Computed values

crystal	space group	theory	bulk modulus [GPa]
Hf2Zr8ZnSb5	I422, no. 97	DFT-PBEsol	125